First-principles data

| Compound | System | Method | Remark | Result |
|---|---|---|---|---|
| gaseous Co(CO)4⁻ | singlet, anion of: tetracarbonylcobalt | ωB97X-D3(BJ) | - | r(Co-C) (center to ligand) 1.757 Å; smallest C–Co–C bond angle 109 °; largest ∠C–Co–C 110 ° |
| substitutional Cl on one Si site 0.4 Å below the Si-terminated TaSi$_2$(10-12) surface | structural relaxation displaces chlorine from the site | rev-vdW-DF2 | - | vertical offset of Cl above the highest atoms of the clean substrate 0.41 Å; off-site displacement of Cl 1.58 Å; nearest-neighbor Cl–Ta distance 2.48 Å; QTAIM charge of Cl -0.62 e; maximum relaxation distance of any host atom 0.15 Å |
| MoOCl$_4$ on am-SiO$_2$ with a surface Si-CH$_3$ concentration of 4.1×10¹⁴ cm⁻² | undissociated, 0.69 molecules/nm² | ωB97M-V//r²SCAN+rVV10 | not checked against measurements; one small patch, and a learned potential made the glass | adsorption energy E$_{ads}$ (negative = exothermic) -0.59 eV |
| the reaction Al(N(CH3)2)3F* → Al(N(CH3)2)3* + F* on Al-terminated Al3Ta(110) | - | rev-vdW-DF2 | this method puts whole depositions too far uphill | energy change of the surface reaction, each species adsorbed on its own -0.11 eV |